Calculated properties

## monoclinic IrCo2PdGa4 (C2)
r²SCAN results
density of states within about 0.4 eV of the Fermi level: 0.337 states/eV per atom
spin polarisation near the Fermi level: 8.57 %
largest spin moment on one atom: 1.291 μB
energy relative to the R-3m order: 3.422 meV/atom

## hexagonal Nb3GeO6 (P6322), +1.6% isotropic strain within the (0001) plane
r²SCAN results
density of states within about 0.4 eV of the Fermi level: 0.439 states/eV per atom
energy relative to the unstrained cell: 8.822 meV/atom
mean in-plane stress, positive in tension: 6.903 GPa

## C20H16Br4InS8Se8 (P-1), at 1 GPa
r2SCAN+D3(BJ) results
density of states within about 0.4 eV of the Fermi level: 0.064 states/eV per atom

## monoclinic In5BP6 (C2/m)
AM05 results
density of states within about 0.4 eV of the Fermi level: 0.350 states/eV per atom

## tetragonal Rh5Pt (P4/mmm), with the lattice vectors of Rh5Co
GGA-PBEsol results
density of states within about 0.4 eV of the Fermi level: 1.306 states/eV per atom

## cubic FeIr3 (Pm-3m), [001] axis strained uniaxially by +1.6%
r²SCAN results
density of states within about 0.4 eV of the Fermi level: 0.942 states/eV per atom
largest spin moment on one atom: 3.199 μB
energy relative to the unstrained cell: 2.978 meV/atom
uniaxial stress, positive in tension: 4.320 GPa

## rhombohedral CaY3Al8 (R3m), -3% isotropic strain within the (0001) plane
r2SCAN+rVV10 results
density of states within about 0.4 eV of the Fermi level: 0.492 states/eV per atom

## trigonal VSiC2 (P3m1), [11-20] axis strained uniaxially by -0.5%
r2SCAN+D3(BJ)-ATM results
density of states within about 0.4 eV of the Fermi level: 0.351 states/eV per atom

## Ge3Si2C (P3m1), at 8 GPa
GGA-PBEsol results
density of states within about 0.4 eV of the Fermi level: 0.160 states/eV per atom

## tetragonal MoMnAs (P42/mmc)
r²SCAN results
density of states within about 0.4 eV of the Fermi level: 0.418 states/eV per atom
energy relative to the F-43m order: 204.5 meV/atom

## Ta2NbWSe8 (Pmm2), +1.5% biaxial strain in the (010) plane
rev-vdW-DF2 results
density of states within about 0.4 eV of the Fermi level: 0.610 states/eV per atom
energy relative to the unstrained cell: 5.614 meV/atom
mean in-plane stress, positive in tension: 2.811 GPa

## Ag2Sb2MnSe6 (C2/m)
r2SCAN+rVV10 results
density of states within about 0.4 eV of the Fermi level: 0.374 states/eV per atom
spin polarisation near the Fermi level: 35.77 %
largest spin moment on one atom: 4.272 μB

## trigonal Ru5Ni2Si2Ge2 (P3m1), with the lattice vectors of Co5Ni2Si2Ge2
LDA results
density of states within about 0.4 eV of the Fermi level: 0.671 states/eV per atom

## AuNiCo6In4 (P3m1), on the lattice of AuAgCo6In4
r²SCAN results
density of states within about 0.4 eV of the Fermi level: 0.676 states/eV per atom
spin polarisation near the Fermi level: -54.85 %
largest spin moment on one atom: 2.204 μB

## CrRh2Pb (I4/mmm)
optB88-vdW results
density of states within about 0.4 eV of the Fermi level: 0.635 states/eV per atom
largest spin moment on one atom: 2.934 μB

## monoclinic La2Fe2SiGe3 (Cm)
r²SCAN results
density of states within about 0.4 eV of the Fermi level: 0.541 states/eV per atom
energy relative to the Pm order: 32.34 meV/atom